First-principles data

- ordered Ga0.75Al1.25O3 (R3c, #161): r2SCAN energy of formation -2.83 eV per atom